DFT results

compound	space group	system	functional	remark	result
orthorhombic perovskite CrScO3	-	-	r2SCAN	-	enthalpy of formation -3.13 eV/atom
tetragonal FeV	I4/mcm	(310) facet	PBEsol	perhaps lowered by a distortion	surface formation energy 2.65 J m-2
triclinic RuNbS4	P1	-	r2SCAN+rVV10	-	average volume per atom 17.1 Å³/atom
Fe3Ni3Sb4	P2/m	-	r2SCAN+rVV10	-	average volume per atom 16.4 Å³/atom
orthorhombic IrCu4O4	Pmm2	-	r2SCAN	-	average volume per atom 11.0 Å³/atom
monoclinic WNi2O5	C2/m	-	r2SCAN+U	-	average volume per atom 11.4 Å³/atom
monoclinic Sb2N2S3F12	C2	-	r2SCAN+rVV10	-	enthalpy of formation -1.73 eV/atom
monoclinic Au2Sb	P21/m	-	r2SCAN+rVV10	-	enthalpy of formation 0.06 eV/atom